DFT results

CaF2-type CoSi₂, V_Co–Au_Co, lowest-energy structure on the migration pathway / RPBE (remark: not checked against measurements) / relaxation volume: 7.0 Å3
monoclinic ZrO₂, Al_Zr center, most stable geometry for each charge state / DD-r2SCAN (remark: not checked against measurements) / relaxation volume in charge state -1 with the Fermi level at the valence band maximum: -3.5 Å3 / relaxation volume of the defect with charge -1, electron chemical potential at the CBM: -3.9 Å3 / rate of change of the formation energy with equibiaxial tensile strain in (001), charge -1, Fermi level at the top of the valence band: 157 meV/% / formation energy change per unit tensile strain under [100] uniaxial stress, q = -1, EF at the valence band maximum: -14 meV/%
θ-CuAl2 in I4/mcm, P on Cu's site / DFT (PBEsol) (remark: not checked against measurements) / relaxation volume: 3.7 Å3 / formation energy sensitivity to equibiaxial tensile strain in the (001) plane, ∂E_form/∂ε: 27 meV/% / strain derivative of the defect formation energy under uniaxial tension along [100]: 9 meV/%
monoclinic ordered Hf₀.₅Zr₀.₅O₂ in #7, Nᵢ center, alloy with ordered site occupancies, energetically preferred defect structure taken separately for each charge / r2SCAN meta-GGA (remark: not checked against measurements) / defect relaxation volume for q = 0: 7.3 Å3